When an ordered monolayer of the alcohol C4H10O (R-OH → RO* + ½ H2, R = butyl) on Ni(111) (clean surface) is calculated with optB88-vdW on rev-vdW-DF2 geometries (remark: this kind of calculation missed its lab check), the grafting density σ with minimum energy per molecule (σ = 3.85, 4.81 or 5.5) is 4.81 molecules/nm².
We ran BEEF-vdW on rev-vdW-DF2 geometries on an ordered monolayer of the amine C4H11N (R-NH2 → RNH2*, R = butyl) on bare MgO(100) (remark: this kind of calculation missed its lab check) and found that its grafting density σ with minimum energy per molecule (σ = 3.25, 3.79 or 4.55) is 4.55 molecules/nm².
When an ordered monolayer of the alcohol C18H38O (R-OH → RO* + ½ H2, R = octadecyl) on Au(111) (clean surface) is calculated with r2SCAN+rVV10 on rev-vdW-DF2 geometries (remark: this kind of calculation missed its lab check; without the herringbone reconstruction), the grafting density σ with minimum energy per molecule (σ = 3.92, 4.58 or 5.49) is 4.58 molecules/nm².
When an ordered monolayer of the carboxylic acid C11H5F17O2 (R-COOH → RCOO* + ½ H2, R = 1H,1H,2H,2H-perfluorodecyl) on Nb(110) (clean surface) is calculated with BEEF-vdW on rev-vdW-DF2 geometries (remark: this kind of calculation missed its lab check; at one density or more, a carboxylate has bent over, and binds through its carbon too), the grafting density σ with minimum energy per molecule (σ = 2.61, 3.26 or 3.72) is 3.26 molecules/nm².
We ran rev-vdW-DF2 on an ordered monolayer of the carboxylic acid C19H38O2 (R-COOH → RCOO* + H*, R = octadecyl, H* on a surface anion) on rutile TiO2, clean (110) surface (remark: this kind of calculation missed its lab check; sensitive to the slab's thickness; at one density or more, not every molecule is bonded to the surface; at one density or more, protons moved, so the layer isn't quite the equation's product) and found that its grafting density σ with minimum energy per molecule (σ = 2.61, 3.49 or 5.23) is 2.61 molecules/nm².
When an ordered monolayer of the carboxylic acid C9H18O2 (R-COOH → RCOO* + H*, R = octyl, H* on a surface anion) on bare tetragonal SrTiO3(001), SrO-ended is calculated with r2SCAN+rVV10 on rev-vdW-DF2 geometries (remark: this kind of calculation missed its lab check), the grafting density σ with the lower energy per molecule (tested at 3.3 and 4.95) is 3.30 molecules/nm².
When an ordered monolayer of the phosphonic acid C6H7O3P (R-PO(OH)2 → RPO3H* + H*, R = phenyl, H* on a surface anion) on adsorbate-free α-Al2O3(1-102) is calculated with rev-vdW-DF2 (remark: this kind of calculation missed its lab check; at one density or more, protons moved, so the layer isn't quite the equation's product), the grafting density σ with the lower energy per molecule (tested at 2.74 and 4.11) is 4.11 molecules/nm².
When an ordered monolayer of the alcohol C10H5F17O (R-OH → RO* + H*, R = 1H,1H,2H,2H-perfluorodecyl, H* on a surface anion) on pristine (-111) facet of monoclinic-phase ZrO2 is calculated with r2SCAN+rVV10 on rev-vdW-DF2 geometries (remark: this kind of calculation missed its lab check; at one density or more, protons moved, so the layer isn't quite the equation's product), the grafting density σ with the lower energy per molecule (tested at 2.25 and 3.38) is 2.25 molecules/nm².
We ran r2SCAN+rVV10 on rev-vdW-DF2 geometries on an ordered monolayer of the alkyne C10H18 (R-C≡CH → RCC* + ½ H2, R = octyl) on Ir(111) (clean surface) (remark: this kind of calculation missed its lab check) and found that its grafting density σ with minimum energy per molecule (σ = 3.93, 4.49 or 5.24) is 3.93 molecules/nm².
When an ordered monolayer of the amine C4H11N (R-NH2 → RNH2*, R = butyl) on bare Cu(110) is calculated with r2SCAN+rVV10 on rev-vdW-DF2 geometries (remark: this kind of calculation missed its lab check), the grafting density σ with minimum energy per molecule (σ = 3.72, 4.46 or 5.58) is 3.72 molecules/nm².
We ran optB88-vdW on rev-vdW-DF2 geometries on an ordered monolayer of the carboxylic acid C5H10O2 (R-COOH → RCOO* + H*, R = butyl, H* on a surface anion) on clean (10-10) facet of AlN (remark: this kind of calculation missed its lab check) and found that its grafting density σ with minimum energy per molecule (σ = 2.59, 3.24 or 4.32) is 3.24 molecules/nm².
When an ordered monolayer of the alkyne C8H6 (R-C≡CH → RCC* + ½ H2, R = phenyl) on bare Al(111) is calculated with r2SCAN+rVV10 on rev-vdW-DF2 geometries (remark: this kind of calculation missed its lab check), the grafting density σ with minimum energy per molecule (σ = 3.63, 4.15 or 4.84) is 4.15 molecules/nm².
When an ordered monolayer of the thiol C11H24S (R-SH → RS* + ½ H2, R = undecyl) on clean (110) facet of RuAl is calculated with BEEF-vdW on rev-vdW-DF2 geometries (remark: this kind of calculation missed its lab check; r2SCAN+rVV10's magnetism here may be an artefact), the grafting density σ with minimum energy per molecule (σ = 3.19, 3.99 or 5.32) is 3.19 molecules/nm².
When an ordered monolayer of the amine C18H39N (R-NH2 → RNH2*, R = octadecyl) on Ag(111) (clean surface) is calculated with BEEF-vdW on rev-vdW-DF2 geometries (remark: this kind of calculation missed its lab check; at one density or more, not every molecule is bonded to the surface), the grafting density σ with minimum energy per molecule (σ = 3.97, 4.63 or 5.56) is 5.56 molecules/nm².
When an ordered monolayer of the phosphonic acid C18H39O3P (R-PO(OH)2 → RPO3* + H2, R = octadecyl) on Pt(111) (clean surface) is calculated with rev-vdW-DF2 (remark: this kind of calculation missed its lab check), the grafting density σ with minimum energy per molecule (σ = 3.75, 4.28 or 5) is 4.28 molecules/nm².
When an ordered monolayer of the amine C8H19N (R-NH2 → RNH2*, R = octyl) on bare rutile SnO2(110) is calculated with BEEF-vdW on rev-vdW-DF2 geometries (remark: this kind of calculation missed its lab check; sensitive to the slab's thickness; at one density or more, not every molecule is bonded to the surface), the grafting density σ with minimum energy per molecule (σ = 2.33, 3.11 or 4.66) is 2.33 molecules/nm².
We ran optB88-vdW on rev-vdW-DF2 geometries on an ordered monolayer of the phosphonic acid C12H27O3P (R-PO(OH)2 → RPO3H* + H*, R = dodecyl, H* on a surface anion) on rutile GeO2, clean (110) surface (remark: this kind of calculation missed its lab check; sensitive to the slab's thickness; at one density or more, not every molecule is bonded to the surface; at one density or more, a proton has passed between the heads, so the equation gives their average form) and found that its grafting density σ with minimum energy per molecule (σ = 2.8, 3.74 or 4.2) is 2.80 molecules/nm².